Simulation summary

## YRhGa (Pnma)
r2SCAN results
computed band-gap energy: 0.0 eV

## YIr3B (Pm-3m)
r2SCAN results
computed band-gap energy: 0.0 eV

## LZC (Li2ZrCl6) (R-3)
r2SCAN+D4 results
computed band-gap energy: 4.0 eV

## PrBiO3 (Pnma)
HSE06 results
remark: 4f levels left out
computed band-gap energy: 2.3 eV

## Sr3SnSe2S2 (Fmm2)
r2SCAN results
computed band-gap energy: 1.4 eV

## Ag3AuS2 (I4132)
DD-r2SCANH with spin-orbit coupling results
computed band-gap energy: 1.1 eV

## LiSrLaCl6 (P3)
HSE06 results
computed band-gap energy: 6.1 eV

## Li2AgAl (F-43m)
r2SCAN+rVV10 results
computed band-gap energy: 0.0 eV

## Ca4Bi2O (I4/mmm)
HSE06 results
computed band-gap energy: 1.4 eV

## BaPb2V2O8 (R-3m)
r2SCAN results
computed band-gap energy: 3.6 eV

## NbPdZn2 (Fm-3m)
LDA results
computed band-gap energy: 0.0 eV

## arsenious acid (H3AsO3) (R3c)
r2SCAN+rVV10 results
computed band-gap energy: 4.8 eV